First-principles data

r2SCAN meta-GGA gives the (001) SrSc4Si4 surface [Pmmn] a surface energy of 0.34 J/m2.